DFT results

scandium cobalt telluride (Sc₅Co₂Te) in Fmmm, Sc(Co)⁰ center, 32-atom cell by HSE => D(E) averaged from about 0.4 eV below to about 0.4 eV above EF 0.571 states/eV per atom
barium gold phosphide (Ba₈Au₂P) in C2/m by r2SCAN+D3(BJ)-ATM => D(E) averaged from about 0.4 eV below to about 0.4 eV above EF 1.078 states/eV per atom